Computed values

Within PBEsol, the band of the Si-N stretch of NH2 bonded to Hf and Si (4 modes per cell) at the reacting site after the step N-H* + Hf(OMe)4 → N-Hf(OMe)3* + MeOH on (0001) face of beta-Si$_{3}$N$_{4}$ carrying 6.0 NH$_{2}$ sites and 6.0 NH sites per nm² (1.5 nm² supercell) (remark: such values missed their lab check in r2SCAN+rVV10; the product may have lower forms) is found to have an intensity-weighted band centre (harmonic) of 805 1/cm.
the reaction H2* → 2 H* on Ru(10-15) precovered with 1.2 cymene per nm² (1.69 nm² cell, cymene: p-cymene) was studied in r2SCAN+rVV10//rev-vdW-DF2 (remark: the same calculation in rev-vdW-DF2 missed its lab check on clean surfaces' barriers; an adsorbed state may be short-lived; it may split as it lands; the top lies below the separated reactants or products), where its energy barrier for the surface reaction from the adsorbed initial state equals -0.01 eV.
Within r2SCAN-D4/SMD//B3LYP-D4, the O–O-preserving pathway for Ta–N cleavage by H$_{2}$O$_{2}$(aq) in a TaO(OH)$_{2}$-NHTaO(OH)$_{2}$ cluster representing the oxidized surface of tantalum nitride (3 additional explicit waters, etchant concentration 1 mol/L, via initial coordination of the entering group to the metal) (remark: this method missed its lab check; the metal has fewer neighbors than in many solids, so may react far more easily than its film; the metal may hold too few waters; ωB97M-V's barriers on metals are below measured ones; forms with a further bridge, which can be much lower, were left out) is found to have a Gibbs energy of activation at 25 °C taken as the largest increase from the reactants or any preceding minimum of 39.0 kJ mol⁻¹ and a log₁₀(k$_{TST}$/s⁻¹) per bond (25 °C, [etchant] = 1 M) of 6.0.
Within PW6B95-D3(BJ)//ωB97X-D3(BJ), the pre-reaction complex of the gas-phase ligand exchange HfH$_{3}$F + BH$_{3}$ → HfH$_{4}$ + BH$_{2}$F (spin singlet) (remark: not checked against measurements) is found to have an enthalpy at 298 K with respect to the infinitely separated reactants of -242.7 kJ mol⁻¹.